Relaxed structures from a DFT study of these cases:
- a 2-atom Ta cluster on β-Si3N4(10-10) with 4.5 NH2 and 4.5 NH per nm²
- a single Ta adatom on β-Si3N4(10-10) with 4.5 NH2 and 4.5 NH per nm²
- a 3-atom Ta cluster on β-Si3N4(10-10) with 4.5 NH2 and 4.5 NH per nm²
- a 4-atom Ta cluster on β-Si3N4(10-10) with 4.5 NH2 and 4.5 NH per nm²
- a 5-atom Ta cluster on β-Si3N4(10-10) with 4.5 NH2 and 4.5 NH per nm²
- a 6-atom Ta cluster on β-Si3N4(10-10) with 4.5 NH2 and 4.5 NH per nm²

They can include metastable forms and reference structures, such as a clean host or a free molecule. Learned potentials proposed many of the starting structures, and made any amorphous part.

A slab (H30N54Si36Ta2), relaxed in r2SCAN+rVV10 with the first 48 atoms held:
122
Lattice="11.5584 0 0 -1.5723 11.451 0 0 0 27.6" pbc="T T F"
H 10.956 0.417 2
H 8.768 2.326 2
H 6.58 4.234 2
H 4.391 6.142 2
H 2.203 8.051 2
H 0.014 9.96 2
H 4.838 0.961 3.159
H 2.649 2.87 3.159
H 0.461 4.778 3.159
H 9.831 6.686 3.159
H 7.642 8.595 3.159
H 5.454 10.504 3.159
Si 10.872 0.317 3.477
Si 8.683 2.225 3.477
Si 6.495 4.134 3.477
Si 4.306 6.042 3.477
Si 2.118 7.951 3.477
Si -0.071 9.859 3.477
N 5.232 0.477 3.956
N 9.247 0.663 3.975
N 3.044 2.386 3.956
N 7.058 2.571 3.975
N 0.855 4.294 3.956
N 4.87 4.48 3.975
N 10.225 6.203 3.956
N 2.681 6.388 3.975
N 8.037 8.111 3.956
N 0.493 8.297 3.975
N 5.848 10.02 3.956
N 9.863 10.205 3.975
N 0.355 1.511 4.179
N 9.725 3.42 4.179
N 7.536 5.328 4.179
N 5.348 7.237 4.179
N 3.159 9.145 4.179
N 0.971 11.054 4.179
Si 1.998 1.186 4.629
Si -0.19 3.095 4.629
Si 9.18 5.004 4.629
Si 6.991 6.912 4.629
Si 4.803 8.82 4.629
Si 2.614 10.729 4.629
Si 6.138 1.516 4.997
Si 3.95 3.425 4.997
Si 1.761 5.333 4.997
Si -0.427 7.242 4.997
Si 8.943 9.15 4.997
Si 6.754 11.059 4.997
N 7.244 0.587 5.941
N 5.061 2.503 5.943
N 2.875 4.407 5.95
N 7.869 10.139 5.949
N 0.688 6.326 5.958
N 10.066 8.236 5.963
N 2.105 1.299 6.349
N 4.949 8.936 6.347
N -0.095 3.18 6.354
N 9.278 5.077 6.354
N 7.106 6.991 6.352
N 2.763 10.865 6.357
Si 3.224 0.364 7.281
Si 1.015 2.252 7.307
Si 10.394 4.157 7.311
Si 8.215 6.063 7.311
Si 6.034 7.975 7.297
Si 3.85 9.895 7.29
Si 7.364 0.735 7.662
Si 5.2 2.652 7.666
Si 2.995 4.515 7.678
Si 0.794 6.442 7.691
Si 10.172 8.357 7.702
Si 7.974 10.26 7.678
N 8.982 0.386 8.133
N 6.83 2.311 8.08
N 4.634 4.205 8.166
N 2.416 6.063 8.174
N 0.254 8.022 8.223
N 2.939 8.771 8.22
N 9.592 9.924 8.19
N 4.155 1.41 8.329
N 1.977 3.275 8.292
N -0.246 5.224 8.286
N 5.121 6.929 8.322
N 9.117 7.147 8.289
N 6.898 9.07 8.304
N 0.699 10.772 8.268
N 0.114 1.228 8.371
N 9.515 3.136 8.4
N 7.33 5.032 8.381
N 4.733 10.969 8.362
Si 3.499 7.247 8.79
Si 1.365 9.249 8.775
Si 10.044 1.544 8.862
Si 7.872 3.453 8.852
Si 5.709 5.395 8.889
Si -0.894 11.108 8.855
H 3.549 1.873 9.014
H 5.327 10.403 8.975
H 7.118 8.722 9.229
H 1.708 3.342 9.264
H -0.407 5.18 9.281
H 9.107 6.968 9.283
Ta 3.032 11.307 10.026
N 9.967 1.181 10.539
N 7.664 3.184 10.518
N 3.336 7.136 10.502
N 1.662 9.491 10.48
N 5.748 5.39 10.598
N -0.808 10.863 10.555
H 7.015 2.442 10.821
H 9.037 1.079 10.928
H 6.359 4.655 10.949
H 2.831 6.361 10.902
H 2.22 8.745 10.896
H 1.436 0.025 11.02
H 0.848 9.707 11.048
H 9.851 10.963 11.009
H 4.872 5.359 11.095
H 4.093 7.437 11.101
H 10.556 1.694 11.18
H 8.361 3.396 11.213
Ta 5.069 0.867 11.963

A slab (H30N54Si36Ta2, net moment 2 μB), relaxed in r2SCAN+rVV10 with the first 48 atoms held:
122
Lattice="11.5584 0 0 -1.5723 11.451 0 0 0 27.6" pbc="T T F"
H 10.956 0.417 2
H 8.768 2.326 2
H 6.58 4.234 2
H 4.391 6.142 2
H 2.203 8.051 2
H 0.014 9.96 2
H 4.838 0.961 3.159
H 2.649 2.87 3.159
H 0.461 4.778 3.159
H 9.831 6.686 3.159
H 7.642 8.595 3.159
H 5.454 10.504 3.159
Si 10.872 0.317 3.477
Si 8.683 2.225 3.477
Si 6.495 4.134 3.477
Si 4.306 6.042 3.477
Si 2.118 7.951 3.477
Si -0.071 9.859 3.477
N 5.232 0.477 3.956
N 9.247 0.663 3.975
N 3.044 2.386 3.956
N 7.058 2.571 3.975
N 0.855 4.294 3.956
N 4.87 4.48 3.975
N 10.225 6.203 3.956
N 2.681 6.388 3.975
N 8.037 8.111 3.956
N 0.493 8.297 3.975
N 5.848 10.02 3.956
N 9.863 10.205 3.975
N 0.355 1.511 4.179
N 9.725 3.42 4.179
N 7.536 5.328 4.179
N 5.348 7.237 4.179
N 3.159 9.145 4.179
N 0.971 11.054 4.179
Si 1.998 1.186 4.629
Si -0.19 3.095 4.629
Si 9.18 5.004 4.629
Si 6.991 6.912 4.629
Si 4.803 8.82 4.629
Si 2.614 10.729 4.629
Si 6.138 1.516 4.997
Si 3.95 3.425 4.997
Si 1.761 5.333 4.997
Si -0.427 7.242 4.997
Si 8.943 9.15 4.997
Si 6.754 11.059 4.997
N 5.066 2.506 5.95
N 2.869 4.413 5.943
N 0.688 6.323 5.937
N 10.053 8.221 5.939
N 7.864 10.135 5.95
N 7.259 0.604 5.958
N 2.119 1.274 6.356
N -0.059 3.198 6.36
N 9.32 5.127 6.364
N 7.106 7.011 6.352
N 4.908 8.904 6.354
N 2.723 10.813 6.356
Si 3.228 0.345 7.315
Si 1.043 2.248 7.307
Si 10.407 4.168 7.303
Si 8.213 6.08 7.302
Si 6.025 7.982 7.307
Si 3.842 9.892 7.31
Si 0.827 6.466 7.65
Si 7.38 0.728 7.694
Si 5.187 2.63 7.681
Si 2.993 4.547 7.665
Si 10.177 8.365 7.655
Si 7.985 10.257 7.679
N 4.609 4.202 8.134
N 2.441 6.126 8.139
N 0.256 8.028 8.105
N 9.626 9.919 8.124
N 9.015 0.371 8.192
N 6.821 2.304 8.191
N 4.122 1.433 8.299
N 9.498 3.109 8.304
N 1.915 3.356 8.308
N 7.28 5.042 8.306
N 9.177 7.106 8.329
N 6.965 9.025 8.289
N 4.753 10.966 8.29
N 0.149 1.213 8.363
N -0.213 5.223 8.357
N 5.127 6.952 8.366
N 2.941 8.868 8.378
N 0.757 10.773 8.392
Si 7.903 3.521 8.831
H 0.426 4.574 8.837
Si 5.67 5.373 8.833
Si 10.074 1.575 8.854
Si 3.508 7.297 8.873
Si 1.307 9.194 8.858
Si -0.891 11.091 8.855
H 4.362 1.073 9.212
H 2.241 2.944 9.173
H 8.65 7.37 9.198
H 4.889 10.679 9.249
H 6.948 8.869 9.289
Ta 10.346 6.282 10.205
N 5.6 5.064 10.523
N 1.172 8.885 10.53
N -1.203 10.893 10.531
N 9.919 1.599 10.571
N 7.901 3.499 10.587
N 3.478 7.043 10.57
H 10.169 9.94 10.833
H 8.401 2.656 10.909
H 6.944 3.511 10.941
H 4.661 5.149 10.898
H 0.325 8.419 10.882
H 10.278 0.75 10.998
H 10.396 2.398 10.99
H 2.628 7.38 11.008
H 6.216 5.66 11.087
H 4.281 7.385 11.08
H 1.555 9.52 11.215
H -0.607 11.35 11.207
Ta 8.812 5.31 11.571

A slab (H30N54Si36Ta2, net moment 2 μB), relaxed in r2SCAN+rVV10 with the first 48 atoms held:
122
Lattice="11.5584 0 0 -1.5723 11.451 0 0 0 27.6" pbc="T T F"
H 10.956 0.417 2
H 8.768 2.326 2
H 6.58 4.234 2
H 4.391 6.142 2
H 2.203 8.051 2
H 0.014 9.96 2
H 4.838 0.961 3.159
H 2.649 2.87 3.159
H 0.461 4.778 3.159
H 9.831 6.686 3.159
H 7.642 8.595 3.159
H 5.454 10.504 3.159
Si 10.872 0.317 3.477
Si 8.683 2.225 3.477
Si 6.495 4.134 3.477
Si 4.306 6.042 3.477
Si 2.118 7.951 3.477
Si -0.071 9.859 3.477
N 5.232 0.477 3.956
N 9.247 0.663 3.975
N 3.044 2.386 3.956
N 7.058 2.571 3.975
N 0.855 4.294 3.956
N 4.87 4.48 3.975
N 10.225 6.203 3.956
N 2.681 6.388 3.975
N 8.037 8.111 3.956
N 0.493 8.297 3.975
N 5.848 10.02 3.956
N 9.863 10.205 3.975
N 0.355 1.511 4.179
N 9.725 3.42 4.179
N 7.536 5.328 4.179
N 5.348 7.237 4.179
N 3.159 9.145 4.179
N 0.971 11.054 4.179
Si 1.998 1.186 4.629
Si -0.19 3.095 4.629
Si 9.18 5.004 4.629
Si 6.991 6.912 4.629
Si 4.803 8.82 4.629
Si 2.614 10.729 4.629
Si 6.138 1.516 4.997
Si 3.95 3.425 4.997
Si 1.761 5.333 4.997
Si -0.427 7.242 4.997
Si 8.943 9.15 4.997
Si 6.754 11.059 4.997
N 7.248 0.59 5.93
N 5.058 2.498 5.948
N 10.055 8.226 5.945
N 7.863 10.132 5.93
N 2.883 4.428 5.968
N 0.701 6.333 5.966
N 2.714 10.841 6.347
N 2.088 1.273 6.36
N -0.097 3.166 6.366
N 9.294 5.081 6.361
N 7.13 7.008 6.35
N 4.939 8.945 6.353
Si 3.212 0.356 7.309
Si 1.03 2.259 7.327
Si 10.408 4.164 7.327
Si 8.226 6.069 7.31
Si 6.042 7.991 7.278
Si 3.84 9.915 7.281
Si 7.405 0.737 7.643
Si 7.997 10.301 7.645
Si 5.187 2.616 7.674
Si 3.007 4.556 7.709
Si 0.825 6.46 7.708
Si 10.17 8.359 7.667
N 9.056 0.442 8.032
N 6.833 2.288 8.117
N 9.616 9.942 8.106
N 4.64 4.177 8.187
N 0.229 8.027 8.182
N 4.166 1.389 8.286
N 1.951 3.339 8.291
N -0.239 5.25 8.296
N 2.468 6.14 8.259
N 5.146 6.911 8.271
N 9.098 7.173 8.3
N 2.888 8.882 8.271
N 6.942 9.073 8.317
N 4.809 10.944 8.29
N 0.149 1.242 8.44
N 9.512 3.157 8.437
N 7.335 5.041 8.384
N 0.739 10.793 8.39
Si 5.692 5.381 8.841
Si 3.571 7.389 8.833
Si 1.296 9.214 8.843
Si 10.057 1.568 8.876
Si 7.854 3.465 8.862
Si -0.897 11.092 8.86
H 7.527 8.527 8.959
H 9.327 6.831 9.223
H 4.35 11.284 9.165
H 4.065 1.304 9.289
H 1.958 3.155 9.284
H -0.108 4.963 9.256
Ta 5.439 9.506 10.038
N 7.549 3.235 10.531
N 3.885 7.729 10.533
N -1.083 10.744 10.525
N 9.829 1.302 10.597
N 5.466 5.381 10.553
N 1.334 8.974 10.552
H 7.233 2.329 10.863
H 9.62 10.309 10.857
H 5.554 4.461 10.964
H 6.102 6.001 11.049
H 4.294 6.932 11.017
H 3.049 8.032 11.028
H 0.414 8.929 10.97
H 10.68 1.013 11.066
H 9.436 2.107 11.071
H 1.872 9.679 11.051
H 7.888 3.831 11.269
H -0.524 11.134 11.267
Ta 6.551 10.789 11.54

A slab (H30N54Si36Ta2), relaxed in r2SCAN+rVV10 with the first 48 atoms held:
122
Lattice="11.5584 0 0 -1.5723 11.451 0 0 0 27.6" pbc="T T F"
H 10.956 0.417 2
H 8.768 2.326 2
H 6.58 4.234 2
H 4.391 6.142 2
H 2.203 8.051 2
H 0.014 9.96 2
H 4.838 0.961 3.159
H 2.649 2.87 3.159
H 0.461 4.778 3.159
H 9.831 6.686 3.159
H 7.642 8.595 3.159
H 5.454 10.504 3.159
Si 10.872 0.317 3.477
Si 8.683 2.225 3.477
Si 6.495 4.134 3.477
Si 4.306 6.042 3.477
Si 2.118 7.951 3.477
Si -0.071 9.859 3.477
N 5.232 0.477 3.956
N 9.247 0.663 3.975
N 3.044 2.386 3.956
N 7.058 2.571 3.975
N 0.855 4.294 3.956
N 4.87 4.48 3.975
N 10.225 6.203 3.956
N 2.681 6.388 3.975
N 8.037 8.111 3.956
N 0.493 8.297 3.975
N 5.848 10.02 3.956
N 9.863 10.205 3.975
N 0.355 1.511 4.179
N 9.725 3.42 4.179
N 7.536 5.328 4.179
N 5.348 7.237 4.179
N 3.159 9.145 4.179
N 0.971 11.054 4.179
Si 1.998 1.186 4.629
Si -0.19 3.095 4.629
Si 9.18 5.004 4.629
Si 6.991 6.912 4.629
Si 4.803 8.82 4.629
Si 2.614 10.729 4.629
Si 6.138 1.516 4.997
Si 3.95 3.425 4.997
Si 1.761 5.333 4.997
Si -0.427 7.242 4.997
Si 8.943 9.15 4.997
Si 6.754 11.059 4.997
N 5.064 2.506 5.95
N 2.866 4.401 5.942
N 0.682 6.312 5.933
N 10.054 8.223 5.95
N 7.26 0.603 5.961
N 7.875 10.145 5.962
N 9.285 5.122 6.347
N 2.14 1.297 6.352
N -0.045 3.229 6.357
N 7.083 7.003 6.354
N 4.898 8.901 6.356
N 2.728 10.812 6.355
Si 3.229 0.341 7.306
Si 1.047 2.266 7.295
Si 10.398 4.18 7.274
Si 8.193 6.076 7.304
Si 6.014 7.981 7.313
Si 3.835 9.885 7.316
Si 0.825 6.45 7.65
Si 7.37 0.725 7.699
Si 5.17 2.635 7.678
Si 2.994 4.554 7.663
Si 10.175 8.337 7.677
Si 7.992 10.262 7.7
N 4.61 4.212 8.145
N 2.454 6.13 8.069
N 0.258 7.999 8.126
N 9.01 0.389 8.22
N 0.132 1.154 8.231
N 6.788 2.292 8.184
N 9.622 9.888 8.198
N 4.093 1.445 8.302
N 9.448 3.145 8.269
N -0.236 5.228 8.325
N 9.156 7.098 8.295
N 6.944 9.043 8.286
N 4.741 10.967 8.291
N 1.919 3.35 8.366
N 7.29 5.051 8.359
N 5.123 6.966 8.398
N 2.945 8.868 8.406
N 0.762 10.747 8.356
Si 10.11 1.619 8.778
Si 7.852 3.483 8.847
Si -0.873 11.095 8.833
Si 5.67 5.382 8.872
H 10.685 5.734 8.949
Si 3.48 7.278 8.86
Si 1.294 9.179 8.858
H 2.488 2.799 9.013
H 4.32 1.106 9.227
H 8.863 7.194 9.258
H 6.842 8.95 9.286
H 4.812 10.734 9.271
Ta 0.18 3.696 10.034
N 10.348 1.885 10.486
N 3.275 6.924 10.506
N 0.969 9.003 10.537
N -1.051 11.133 10.55
N 7.905 3.263 10.553
N 5.63 5.077 10.562
H 2.463 6.35 10.781
H 0.905 8.042 10.864
H 1.104 0.398 10.984
H 10.802 1.1 10.953
H 9.499 2.154 10.98
H 6.992 3.365 10.982
H 8.554 3.9 11.02
H 4.716 5.253 10.967
H -0.792 10.244 10.966
H 6.326 5.562 11.115
H 1.519 9.539 11.196
H 3.59 7.516 11.259
Ta 0.582 4.759 11.955

A slab (H30N54Si36Ta2, net moment 2 μB), relaxed in r2SCAN+rVV10 with the first 48 atoms held:
122
Lattice="11.5584 0 0 -1.5723 11.451 0 0 0 27.6" pbc="T T F"
H 10.956 0.417 2
H 8.768 2.326 2
H 6.58 4.234 2
H 4.391 6.142 2
H 2.203 8.051 2
H 0.014 9.96 2
H 4.838 0.961 3.159
H 2.649 2.87 3.159
H 0.461 4.778 3.159
H 9.831 6.686 3.159
H 7.642 8.595 3.159
H 5.454 10.504 3.159
Si 10.872 0.317 3.477
Si 8.683 2.225 3.477
Si 6.495 4.134 3.477
Si 4.306 6.042 3.477
Si 2.118 7.951 3.477
Si -0.071 9.859 3.477
N 5.232 0.477 3.956
N 9.247 0.663 3.975
N 3.044 2.386 3.956
N 7.058 2.571 3.975
N 0.855 4.294 3.956
N 4.87 4.48 3.975
N 10.225 6.203 3.956
N 2.681 6.388 3.975
N 8.037 8.111 3.956
N 0.493 8.297 3.975
N 5.848 10.02 3.956
N 9.863 10.205 3.975
N 0.355 1.511 4.179
N 9.725 3.42 4.179
N 7.536 5.328 4.179
N 5.348 7.237 4.179
N 3.159 9.145 4.179
N 0.971 11.054 4.179
Si 1.998 1.186 4.629
Si -0.19 3.095 4.629
Si 9.18 5.004 4.629
Si 6.991 6.912 4.629
Si 4.803 8.82 4.629
Si 2.614 10.729 4.629
Si 6.138 1.516 4.997
Si 3.95 3.425 4.997
Si 1.761 5.333 4.997
Si -0.427 7.242 4.997
Si 8.943 9.15 4.997
Si 6.754 11.059 4.997
N 7.246 0.591 5.947
N 0.699 6.32 5.93
N 10.083 8.259 5.929
N 7.865 10.142 5.926
N 5.06 2.497 5.953
N 2.877 4.412 5.953
N 2.084 1.246 6.372
N -0.084 3.175 6.358
N 9.322 5.147 6.368
N 7.147 7.049 6.365
N 4.886 8.91 6.352
N 2.688 10.802 6.368
Si 3.222 0.357 7.333
Si 1.039 2.273 7.318
Si 10.415 4.193 7.303
Si 6.042 8.006 7.289
Si 3.841 9.91 7.311
Si 8.29 6.168 7.382
Si 0.867 6.421 7.638
Si 7.952 10.316 7.631
Si 7.369 0.749 7.671
Si 5.201 2.644 7.682
Si 3.033 4.541 7.682
Si 10.187 8.375 7.651
N 9.013 0.431 8.126
N 0.307 8.002 8.074
N 9.597 9.988 8.085
N 6.839 2.318 8.163
N 4.666 4.218 8.16
N 2.49 6.124 8.162
N 4.143 1.434 8.291
N 1.966 3.344 8.286
N -0.187 5.237 8.283
N 6.927 9.107 8.261
N 4.758 10.985 8.277
N 0.138 1.268 8.427
N 9.517 3.18 8.383
N 7.333 5.089 8.356
N 5.145 6.988 8.353
N 9.202 7.218 8.399
N 2.949 8.902 8.422
N 0.751 10.786 8.481
Si 10.038 1.611 8.856
Si 7.875 3.536 8.856
Si 5.708 5.431 8.857
Si 3.53 7.323 8.859
Si 1.303 9.19 8.856
Si -0.903 11.136 8.858
H 0.106 4.835 9.166
H 6.609 9.218 9.224
H 4.183 1.243 9.282
H 2.068 3.084 9.257
H 4.707 10.858 9.278
Ta -0.825 7.377 10.141
Ta 9.07 8.882 10.152
N 1.02 8.691 10.53
N 9.851 1.415 10.555
N 7.626 3.47 10.558
N 5.46 5.368 10.561
N 3.37 7.283 10.585
N -1.304 10.848 10.55
H 1.833 8.1 10.827
H 11.291 0.186 10.93
H 9.261 0.682 10.932
H 5.809 4.496 10.947
H 7.787 2.586 11.014
H 5.942 6.12 11.049
H 3.627 6.374 10.963
H 3.992 7.955 11.03
H 8.072 4.214 11.085
H 9.065 7.129 11.107
H 9.963 2.193 11.187
H 0.881 9.401 11.237
H -0.573 10.599 11.2

A slab (H30N54Si36Ta2, net moment 2 μB), relaxed in PBEsol with the first 48 atoms held:
122
Lattice="11.5584 0 0 -1.5723 11.451 0 0 0 27.6" pbc="T T F"
H 10.956 0.417 2
H 8.768 2.326 2
H 6.58 4.234 2
H 4.391 6.142 2
H 2.203 8.051 2
H 0.014 9.96 2
H 4.838 0.961 3.159
H 2.649 2.87 3.159
H 0.461 4.778 3.159
H 9.831 6.686 3.159
H 7.642 8.595 3.159
H 5.454 10.504 3.159
Si 10.872 0.317 3.477
Si 8.683 2.225 3.477
Si 6.495 4.134 3.477
Si 4.306 6.042 3.477
Si 2.118 7.951 3.477
Si -0.071 9.859 3.477
N 5.232 0.477 3.956
N 9.247 0.663 3.975
N 3.044 2.386 3.956
N 7.058 2.571 3.975
N 0.855 4.294 3.956
N 4.87 4.48 3.975
N 10.225 6.203 3.956
N 2.681 6.388 3.975
N 8.037 8.111 3.956
N 0.493 8.297 3.975
N 5.848 10.02 3.956
N 9.863 10.205 3.975
N 0.355 1.511 4.179
N 9.725 3.42 4.179
N 7.536 5.328 4.179
N 5.348 7.237 4.179
N 3.159 9.145 4.179
N 0.971 11.054 4.179
Si 1.998 1.186 4.629
Si -0.19 3.095 4.629
Si 9.18 5.004 4.629
Si 6.991 6.912 4.629
Si 4.803 8.82 4.629
Si 2.614 10.729 4.629
Si 6.138 1.516 4.997
Si 3.95 3.425 4.997
Si 1.761 5.333 4.997
Si -0.427 7.242 4.997
Si 8.943 9.15 4.997
Si 6.754 11.059 4.997
N 2.871 4.416 5.947
N 0.691 6.326 5.942
N 10.054 8.223 5.947
N 7.262 0.609 5.966
N 5.069 2.51 5.956
N 7.865 10.138 5.958
N 2.126 1.276 6.364
N -0.052 3.2 6.364
N 9.323 5.127 6.367
N 7.112 7.013 6.358
N 4.914 8.906 6.361
N 2.727 10.814 6.364
Si 3.24 0.354 7.331
Si 1.053 2.256 7.318
Si 10.415 4.174 7.312
Si 8.226 6.09 7.315
Si 6.036 7.989 7.321
Si 3.853 9.901 7.324
Si 7.389 0.742 7.707
Si 5.198 2.642 7.692
Si 3.003 4.559 7.671
Si 0.835 6.476 7.659
Si 10.184 8.372 7.671
Si 7.992 10.265 7.692
N 4.62 4.217 8.141
N 2.454 6.139 8.148
N 0.272 8.044 8.11
N 9.637 9.934 8.139
N 9.024 0.381 8.212
N 6.834 2.32 8.211
N 4.125 1.449 8.325
N 9.51 3.116 8.322
N 1.916 3.372 8.333
N 7.291 5.059 8.335
N 6.975 9.031 8.31
N 4.757 10.981 8.312
N 0.164 1.225 8.391
N -0.188 5.214 8.376
N 5.142 6.965 8.399
N 9.201 7.102 8.35
N 2.959 8.884 8.417
N 0.775 10.788 8.433
H 0.496 4.534 8.795
Si 10.085 1.585 8.883
Si 7.92 3.539 8.864
Si 5.679 5.381 8.871
Si 3.518 7.303 8.901
Si 1.318 9.201 8.893
Si -0.881 11.1 8.888
H 4.418 1.046 9.216
H 2.303 2.915 9.164
H 8.694 7.287 9.293
H 7.018 8.816 9.31
H 4.935 10.655 9.262
Ta 10.373 6.267 10.158
N 9.934 1.626 10.608
N 7.926 3.523 10.626
N 5.591 5.045 10.56
N 3.467 7.024 10.603
N 1.162 8.85 10.565
N -1.217 10.895 10.568
H 10.132 9.925 10.843
H 8.458 2.672 10.934
H 4.645 5.229 10.923
H 0.27 8.402 10.87
H 10.34 0.776 11.025
H 10.416 2.45 11
H 6.955 3.522 10.981
H 2.581 7.368 11
H 6.262 5.597 11.133
H 4.246 7.434 11.122
H 1.516 9.491 11.275
H -0.589 11.316 11.253
Ta 8.79 5.399 11.498

A slab (H30N54Si36Ta2, net moment 2 μB), relaxed in rev-vdW-DF2 with the first 48 atoms held:
122
Lattice="11.5584 0 0 -1.5723 11.451 0 0 0 27.6" pbc="T T F"
H 10.956 0.417 2
H 8.768 2.326 2
H 6.58 4.234 2
H 4.391 6.142 2
H 2.203 8.051 2
H 0.014 9.96 2
H 4.838 0.961 3.159
H 2.649 2.87 3.159
H 0.461 4.778 3.159
H 9.831 6.686 3.159
H 7.642 8.595 3.159
H 5.454 10.504 3.159
Si 10.872 0.317 3.477
Si 8.683 2.225 3.477
Si 6.495 4.134 3.477
Si 4.306 6.042 3.477
Si 2.118 7.951 3.477
Si -0.071 9.859 3.477
N 5.232 0.477 3.956
N 9.247 0.663 3.975
N 3.044 2.386 3.956
N 7.058 2.571 3.975
N 0.855 4.294 3.956
N 4.87 4.48 3.975
N 10.225 6.203 3.956
N 2.681 6.388 3.975
N 8.037 8.111 3.956
N 0.493 8.297 3.975
N 5.848 10.02 3.956
N 9.863 10.205 3.975
N 0.355 1.511 4.179
N 9.725 3.42 4.179
N 7.536 5.328 4.179
N 5.348 7.237 4.179
N 3.159 9.145 4.179
N 0.971 11.054 4.179
Si 1.998 1.186 4.629
Si -0.19 3.095 4.629
Si 9.18 5.004 4.629
Si 6.991 6.912 4.629
Si 4.803 8.82 4.629
Si 2.614 10.729 4.629
Si 6.138 1.516 4.997
Si 3.95 3.425 4.997
Si 1.761 5.333 4.997
Si -0.427 7.242 4.997
Si 8.943 9.15 4.997
Si 6.754 11.059 4.997
N 0.688 6.323 5.947
N 10.052 8.22 5.949
N 7.258 0.604 5.97
N 5.066 2.505 5.96
N 2.867 4.412 5.952
N 7.862 10.133 5.96
N 2.12 1.275 6.366
N -0.059 3.197 6.37
N 9.321 5.13 6.375
N 7.108 7.013 6.363
N 4.91 8.906 6.364
N 2.723 10.813 6.366
Si 3.235 0.353 7.336
Si 1.05 2.255 7.329
Si 10.413 4.174 7.323
Si 8.219 6.087 7.325
Si 6.029 7.988 7.329
Si 3.847 9.898 7.331
Si 7.392 0.743 7.714
Si 5.2 2.645 7.699
Si 3.004 4.561 7.68
Si 0.837 6.48 7.667
Si 10.193 8.381 7.671
Si 7.996 10.271 7.696
N 4.625 4.222 8.145
N 0.277 8.051 8.116
N 9.642 9.94 8.141
N 9.03 0.388 8.215
N 6.838 2.323 8.216
N 2.456 6.144 8.158
N 4.129 1.448 8.324
N 1.919 3.372 8.336
N 6.98 9.031 8.312
N 4.764 10.976 8.313
N 0.167 1.232 8.418
N 9.515 3.127 8.356
N 7.296 5.062 8.362
N -0.205 5.233 8.385
N 5.144 6.972 8.425
N 9.193 7.117 8.364
N 2.96 8.89 8.437
N 0.776 10.794 8.448
Si 10.086 1.587 8.907
Si 7.917 3.537 8.892
H 0.445 4.573 8.863
Si 5.679 5.383 8.887
Si 3.518 7.309 8.925
Si 1.319 9.207 8.911
Si -0.879 11.103 8.907
H 2.245 2.956 9.211
H 8.635 7.408 9.211
H 4.344 1.103 9.259
H 6.92 8.907 9.326
H 4.859 10.715 9.294
Ta 10.342 6.268 10.235
N 9.92 1.596 10.635
N 5.577 5.032 10.576
N 3.465 7.026 10.628
N 1.167 8.871 10.587
N -1.214 10.879 10.586
N 7.908 3.507 10.659
H 4.624 5.138 10.937
H 0.294 8.42 10.921
H 10.143 9.912 10.872
H 8.409 2.65 10.979
H 6.937 3.516 11.006
H 10.281 0.73 11.051
H 10.41 2.396 11.062
H 2.59 7.353 11.05
H 6.207 5.593 11.176
H 4.256 7.396 11.158
H 1.543 9.511 11.286
H -0.61 11.322 11.279
Ta 8.823 5.349 11.63
